First-principles data

carbon in Fd-3m, No. 227, nearest-neighbor Al_C–Al_C pair, charge +1, spin 1/2, about Cs symmetry, nucleus: C with 3 C at 1.49 to 1.63 Å and 2 Al at 1.79 to 2.26 Å, 4.17 Å from the atom with the most spin by HSE -> isotropic HFCC for ¹³C 8.99 MHz, axial component b of the carbon-13 hyperfine tensor (A∥ = a + 2b) 4.29 MHz, integrated spin magnetization in the atom's Voronoi volume 0.032 electrons, s-orbital spin population in the atom's PAW sphere 0.002 electrons, site-projected net spin of p character (PAW sphere) 0.022 electrons
wurtzite ZnO in P63mc, Sn on Zn's site next to a vacancy of O, in its lowest form at each charge by HSE (remark: not checked against measurements) -> hydrostatic strain-induced shift in formation energy for charge state q = +2 at ΔV/V = -1.5%, with E_F at the valence band maximum 136 meV, hydrostatic strain-induced shift in formation energy for charge state q = +2 at ΔV/V = +1.5%, with E_F at the valence band maximum -146 meV, ΔE_form (-2% biaxial strain, (001) plane, q = +2, E_F at VBM) 231 meV, ΔE_form (+2% biaxial strain, (001) plane, q = +2, E_F at VBM) -299 meV, change in defect formation energy at -1% strain under uniaxial stress along [100] for charge state +2, most favorable orientation, Fermi level at the VBM 68 meV, change in defect formation energy at +1% strain under uniaxial stress along [100] for charge state +2, most favorable orientation, Fermi level at the VBM -10 meV
aqueous-phase scission of the aluminum–arsenic bond in Al(OH)2(H2O)-AsH2 (a molecular model for AlAs) by H3PO4, pathway with the entering group first bound to the metal, at 1 M etchant with 3 more explicit waters by PBE0-D3(BJ)/SMD//B3LYP-D4 (remark: this method missed its lab check; includes the metal's uptake of water; the metal may hold too few waters) -> Gibbs energy change ΔG for forming the prereaction complex from the separated reactants at 25 °C -23.9 kJ mol⁻¹, Gibbs free energy of the first transition state (Al-O bond formation) relative to the separated reactants at 25 °C 5.6 kJ mol⁻¹, free energy of intermediate 1 (bond not yet cleaved, new ligand other than water bound to the metal) at 25 °C with respect to the separated reactants 6.9 kJ mol⁻¹, Gibbs free energy of TS2 (2 H transfers) relative to the separated reactants at 25 °C 4.9 kJ mol⁻¹, Gibbs free energy change at 25 °C from the separated reactants to the second intermediate, with the bond intact and a new non-water ligand on the metal center -48.4 kJ mol⁻¹, Gibbs free energy of TS3 (H transfer) relative to the separated reactants at 25 °C -9.6 kJ mol⁻¹
gas-phase dissociation GaCl2(hmds)⁺ → GaCl(hmds)⁺ + Cl, hmds: bis(trimethylsilyl)amido by ωB97M-V//ωB97X-D3(BJ) (remark: not checked against measurements) -> 0 K dissociation energy 2.34 eV